Relaxed structures from a DFT study of a single Ru adatom at a B step (with a triangular microfacet), with Si in every third site of its edge, of Ru(0001)

They can include metastable forms and reference structures, such as a clean host or a free molecule. Learned potentials proposed many of the starting structures, and made any amorphous part.

A clean slab (Ru107Si, net moment 2.5 μB), relaxed in r2SCAN+rVV10 with the first 54 atoms held:
108
Lattice="8.0898 0 0 0 19.1606 0 0 0 24.7" pbc="T T F"
Ru 1.348 0.453 2
Ru 4.044 0.453 2
Ru 6.741 0.453 2
Ru 1.348 11.552 2.346
Ru 4.044 11.552 2.346
Ru 6.741 11.552 2.346
Ru -0.001 2.73 2.518
Ru 2.696 2.73 2.518
Ru 5.393 2.73 2.518
Ru -0.001 13.829 2.864
Ru 2.696 13.829 2.864
Ru 5.393 13.829 2.864
Ru 1.348 5.007 3.037
Ru 4.044 5.007 3.037
Ru 6.741 5.007 3.037
Ru 1.348 16.106 3.382
Ru 4.044 16.106 3.382
Ru 6.741 16.106 3.382
Ru -0.001 7.284 3.555
Ru 2.696 7.284 3.555
Ru 5.393 7.284 3.555
Ru -0.001 18.383 3.901
Ru 2.696 18.383 3.901
Ru 5.393 18.383 3.901
Ru 1.348 9.561 4.074
Ru 4.044 9.561 4.074
Ru 6.741 9.561 4.074
Ru 1.348 1.499 4.419
Ru 4.044 1.499 4.419
Ru 6.741 1.499 4.419
Ru -0.001 11.838 4.592
Ru 2.696 11.838 4.592
Ru 5.393 11.838 4.592
Ru -0.001 3.776 4.937
Ru 2.696 3.776 4.937
Ru 5.393 3.776 4.937
Ru 1.348 14.116 5.11
Ru 4.044 14.116 5.11
Ru 6.741 14.116 5.11
Ru 1.348 6.053 5.456
Ru 4.044 6.053 5.456
Ru 6.741 6.053 5.456
Ru -0.001 16.393 5.629
Ru 2.696 16.393 5.629
Ru 5.393 16.393 5.629
Ru -0.001 8.33 5.974
Ru 2.696 8.33 5.974
Ru 5.393 8.33 5.974
Ru 1.348 18.67 6.147
Ru 4.044 18.67 6.147
Ru 6.741 18.67 6.147
Ru 1.348 10.608 6.493
Ru 4.044 10.608 6.493
Ru 6.741 10.608 6.493
Ru 2.696 1.807 6.667
Ru 5.393 1.807 6.668
Ru 8.088 1.807 6.668
Ru 2.696 12.899 7.019
Ru 5.398 12.901 7.015
Ru 8.084 12.901 7.015
Ru 1.348 4.069 7.191
Ru 4.044 4.069 7.191
Ru 6.741 4.071 7.19
Ru 1.349 15.183 7.532
Ru 4.043 15.183 7.532
Ru 6.741 15.173 7.543
Ru 2.696 6.341 7.698
Ru 5.395 6.346 7.699
Ru 8.087 6.346 7.699
Ru 2.696 17.443 8.037
Ru 5.396 17.45 8.036
Ru 8.086 17.45 8.036
Ru 1.345 8.623 8.229
Ru 4.047 8.623 8.229
Ru 6.741 8.628 8.224
Ru 1.35 0.563 8.562
Ru 4.042 0.563 8.562
Ru 6.741 0.559 8.559
Ru 0.006 10.892 8.736
Ru 2.696 10.884 8.67
Ru 5.386 10.892 8.736
Ru 0.001 2.879 9.092
Ru 2.696 2.867 9.084
Ru 5.391 2.879 9.092
Ru 1.355 13.216 9.275
Ru 4.037 13.216 9.275
Ru 6.741 13.207 9.323
Ru 1.339 5.129 9.533
Ru 4.053 5.129 9.533
Ru 6.741 5.115 9.533
Ru 2.696 15.459 9.699
Ru 5.395 15.461 9.709
Ru 8.087 15.461 9.709
Ru 2.696 7.396 10.045
Ru 0.008 7.415 10.052
Ru 5.384 7.415 10.052
Ru 1.346 17.775 10.21
Ru 4.046 17.775 10.21
Ru 6.741 17.771 10.21
Ru 1.334 9.628 10.557
Ru 4.058 9.628 10.557
Ru 6.741 9.711 10.569
Ru 2.696 0.768 10.687
Ru 5.393 0.774 10.683
Ru 8.088 0.774 10.683
Si 2.696 11.798 10.944
Ru 5.403 11.863 11.049
Ru 8.079 11.863 11.049

A clean slab (Ru107Si), relaxed in PBEsol with the first 54 atoms held:
108
Lattice="8.0733 0 0 0 19.1215 0 0 0 24.6496" pbc="T T F"
Ru 1.345 0.452 1.996
Ru 4.036 0.452 1.996
Ru 6.727 0.452 1.996
Ru 1.345 11.528 2.341
Ru 4.036 11.528 2.341
Ru 6.727 11.528 2.341
Ru -0.001 2.725 2.513
Ru 2.691 2.725 2.513
Ru 5.382 2.725 2.513
Ru -0.001 13.8 2.858
Ru 2.691 13.8 2.858
Ru 5.382 13.8 2.858
Ru 1.345 4.997 3.03
Ru 4.036 4.997 3.03
Ru 6.727 4.997 3.03
Ru 1.345 16.073 3.375
Ru 4.036 16.073 3.375
Ru 6.727 16.073 3.375
Ru -0.001 7.269 3.548
Ru 2.691 7.269 3.548
Ru 5.382 7.269 3.548
Ru -0.001 18.345 3.893
Ru 2.691 18.345 3.893
Ru 5.382 18.345 3.893
Ru 1.345 9.542 4.065
Ru 4.036 9.542 4.065
Ru 6.727 9.542 4.065
Ru 1.345 1.496 4.41
Ru 4.036 1.496 4.41
Ru 6.727 1.496 4.41
Ru -0.001 11.814 4.582
Ru 2.691 11.814 4.582
Ru 5.382 11.814 4.582
Ru -0.001 3.769 4.927
Ru 2.691 3.769 4.927
Ru 5.382 3.769 4.927
Ru 1.345 14.087 5.1
Ru 4.036 14.087 5.1
Ru 6.727 14.087 5.1
Ru 1.345 6.041 5.445
Ru 4.036 6.041 5.445
Ru 6.727 6.041 5.445
Ru -0.001 16.359 5.617
Ru 2.691 16.359 5.617
Ru 5.382 16.359 5.617
Ru -0.001 8.313 5.962
Ru 2.691 8.313 5.962
Ru 5.382 8.313 5.962
Ru 1.345 18.632 6.134
Ru 4.036 18.632 6.134
Ru 6.727 18.632 6.134
Ru 1.345 10.586 6.479
Ru 4.036 10.586 6.479
Ru 6.727 10.586 6.479
Ru 2.691 1.802 6.655
Ru 5.382 1.802 6.655
Ru 8.072 1.802 6.655
Ru 2.691 12.87 7.006
Ru 5.387 12.873 7
Ru 8.067 12.873 7
Ru 1.345 4.06 7.178
Ru 4.036 4.06 7.178
Ru 6.727 4.062 7.177
Ru 1.346 15.15 7.518
Ru 4.035 15.15 7.518
Ru 6.727 15.14 7.529
Ru 2.691 6.327 7.683
Ru 5.384 6.331 7.684
Ru 8.071 6.331 7.684
Ru 2.691 17.405 8.02
Ru 5.385 17.412 8.021
Ru 8.069 17.412 8.021
Ru 1.344 8.605 8.214
Ru 4.037 8.605 8.214
Ru 6.727 8.608 8.208
Ru 1.347 0.562 8.544
Ru 4.034 0.562 8.544
Ru 6.727 0.559 8.54
Ru 0.006 10.869 8.72
Ru 2.691 10.86 8.655
Ru 5.375 10.869 8.72
Ru 0.001 2.869 9.078
Ru 2.691 2.859 9.071
Ru 5.38 2.869 9.078
Ru 1.352 13.187 9.258
Ru 4.029 13.187 9.258
Ru 6.727 13.177 9.302
Ru 1.337 5.12 9.517
Ru 4.044 5.12 9.517
Ru 6.727 5.107 9.517
Ru 2.691 15.428 9.683
Ru 5.383 15.43 9.693
Ru 8.071 15.43 9.693
Ru 0.007 7.396 10.034
Ru 2.691 7.377 10.028
Ru 5.374 7.396 10.034
Ru 1.344 17.734 10.189
Ru 4.037 17.734 10.189
Ru 6.727 17.73 10.189
Ru 1.33 9.606 10.54
Ru 4.051 9.606 10.54
Ru 6.727 9.683 10.548
Ru 2.691 0.761 10.663
Ru 5.383 0.767 10.66
Ru 8.072 0.767 10.66
Si 2.691 11.77 10.927
Ru 5.396 11.833 11.027
Ru 8.058 11.833 11.027

A clean slab (Ru107Si), relaxed in RPBE with the first 54 atoms held:
108
Lattice="8.2032 0 0 0 19.4292 0 0 0 25.0463" pbc="T T F"
Ru 1.367 0.46 2.028
Ru 4.101 0.46 2.028
Ru 6.835 0.46 2.028
Ru 1.367 11.714 2.379
Ru 4.101 11.714 2.379
Ru 6.835 11.714 2.379
Ru -0.001 2.769 2.554
Ru 2.734 2.769 2.554
Ru 5.468 2.769 2.554
Ru -0.001 14.023 2.904
Ru 2.734 14.023 2.904
Ru 5.468 14.023 2.904
Ru 1.367 5.077 3.079
Ru 4.101 5.077 3.079
Ru 6.835 5.077 3.079
Ru 1.367 16.331 3.43
Ru 4.101 16.331 3.43
Ru 6.835 16.331 3.43
Ru -0.001 7.386 3.605
Ru 2.734 7.386 3.605
Ru 5.468 7.386 3.605
Ru -0.001 18.64 3.955
Ru 2.734 18.64 3.955
Ru 5.468 18.64 3.955
Ru 1.367 9.695 4.131
Ru 4.101 9.695 4.131
Ru 6.835 9.695 4.131
Ru 1.367 1.52 4.481
Ru 4.101 1.52 4.481
Ru 6.835 1.52 4.481
Ru -0.001 12.005 4.656
Ru 2.734 12.005 4.656
Ru 5.468 12.005 4.656
Ru -0.001 3.829 5.007
Ru 2.734 3.829 5.007
Ru 5.468 3.829 5.007
Ru 1.367 14.313 5.182
Ru 4.101 14.313 5.182
Ru 6.835 14.313 5.182
Ru 1.367 6.138 5.532
Ru 4.101 6.138 5.532
Ru 6.835 6.138 5.532
Ru -0.001 16.622 5.707
Ru 2.734 16.622 5.707
Ru 5.468 16.622 5.707
Ru -0.001 8.447 6.058
Ru 2.734 8.447 6.058
Ru 5.468 8.447 6.058
Ru 1.367 18.931 6.233
Ru 4.101 18.931 6.233
Ru 6.835 18.931 6.233
Ru 1.367 10.756 6.584
Ru 4.101 10.756 6.584
Ru 6.835 10.756 6.584
Ru 2.734 1.831 6.759
Ru 5.469 1.831 6.76
Ru 8.202 1.831 6.76
Ru 2.734 13.078 7.117
Ru 5.474 13.082 7.11
Ru 8.197 13.082 7.11
Ru 1.367 4.126 7.291
Ru 4.101 4.126 7.291
Ru 6.835 4.129 7.291
Ru 1.368 15.395 7.637
Ru 4.1 15.395 7.637
Ru 6.835 15.384 7.649
Ru 2.734 6.431 7.805
Ru 5.471 6.435 7.807
Ru 8.2 6.435 7.807
Ru 2.734 17.686 8.148
Ru 5.472 17.694 8.148
Ru 8.199 17.694 8.148
Ru 1.365 8.744 8.346
Ru 4.103 8.744 8.346
Ru 6.835 8.748 8.341
Ru 1.369 0.573 8.684
Ru 4.099 0.573 8.684
Ru 6.835 0.569 8.68
Ru 2.734 11.034 8.789
Ru 0.005 11.044 8.86
Ru 5.463 11.044 8.86
Ru 0.001 2.917 9.213
Ru 2.734 2.906 9.204
Ru 5.466 2.917 9.213
Ru 1.374 13.4 9.402
Ru 4.094 13.4 9.402
Ru 6.835 13.389 9.451
Ru 1.357 5.202 9.662
Ru 4.11 5.202 9.662
Ru 6.835 5.189 9.663
Ru 2.734 15.675 9.831
Ru 5.47 15.677 9.841
Ru 8.201 15.677 9.841
Ru 0.008 7.519 10.191
Ru 2.734 7.5 10.184
Ru 5.46 7.519 10.191
Ru 1.365 18.022 10.348
Ru 4.102 18.022 10.348
Ru 6.835 18.018 10.349
Ru 1.354 9.764 10.706
Ru 4.114 9.764 10.706
Ru 6.835 9.846 10.716
Ru 2.734 0.769 10.838
Ru 5.469 0.775 10.834
Ru 8.202 0.775 10.834
Si 2.734 11.959 11.082
Ru 5.479 12.026 11.204
Ru 8.192 12.026 11.204
